Calculated properties

## hexagonal TaS (No. 194)
DFT (LDA) results
formation energy: -0.97 eV/atom